DFT results

At the PBE level, a neutral N interstitial in Sc4InN5 (Immm) (30-atom cell) shows a maximum atomic displacement in the host lattice of 0.634 Å.